First-principles data

According to DSH, the Bi_Se defect (site 1 of 4) in Zn3Al2Se6 (R3, #146) (1/24 substitution) has a total spin moment per cell of 1 μ_B and a max. atomic spin moment ms of 0.317 μ_B.
At the DFT (PBEsol) level, a (110) slab of CrCo5Ga4 (P4/mmm, #123) (thickness t = 4.0 Å) shows a workfunction of 4.73 eV.
According to r2SCAN+SOC, a (100) slab of VPt2Pd6 (Fmmm, #69) (thickness t = 7.7 Å) has a computed bandgap energy of 0.00 eV.
At the DFT (PBEsol) level, the Mo_Cr defect (6-fold site) in Cr3GaC2 (P63/mmc, #194) (1/24 substitution) shows a substitution energy of 0.20 eV.
According to r2SCAN meta-GGA, Mn2Hf3S8 (C2/m, #12) has a reciprocal of the direction-averaged inverse hole effective mass of 0.565 m0 and a max. atomic spin moment ms of 4.386 μ_B.
At the HSEsol level, Mn4NiAuN2 (P-6m2) shows a computed bandgap energy of 0.00 eV.
At the DFT (PBEsol) level, CuInCrS4 (Imma, #74) shows an a-axis lattice constant of 7.006 Å, a b of 7.157 Å and a c of 10.19 Å.
At the r2SCAN meta-GGA level, the (001) surface of LaAgZn2 (Pnma) (10.2 Å film) shows a surface energy γ of 0.90 J/m².